Computed values

We ran r2SCAN meta-GGA on Re at the Zr position in ordered Hf0.5Zr0.5O2 (#2) (ordered phase of the alloy) (remark: the spin is unsure) and found that its on-site magnetic moment of Re in the -1 charge state, integrated over the PAW sphere is 1.77 Bohr magnetons, its on-site magnetic moment of Re in the -2 charge state, integrated over the PAW sphere is 0.95 Bohr magnetons and its on-site magnetic moment of Re in the -4 charge state, integrated over the PAW sphere is 0.87 Bohr magnetons.